According to GGA-PBEsol, a pseudomorphic palladium film two atomic layers thick on (0001)-oriented ruthenium (remark: the added element's arrangement is assumed) has a work function φ of 5.39 eV. According to rev-vdW-DF2, the band of the O-H stretch of hydrogen-bonded OH bonded to Hf and Si (one mode per cell) at the reacting site before the step O-HfCl3* + N2H4 → O-HfCl2(NHNH2)* + HCl (earlier: HfCl4 binds at O-H and loses Cl as HCl) on alpha-cristobalite SiO$_{2}$ (101) surface carrying 4.9 × 10¹⁴ single silanols/cm² (1.6 nm² per periodic cell) (remark: not checked against measurements) has an IR intensity per cell with the field normal to the surface of 0.4 km/mol.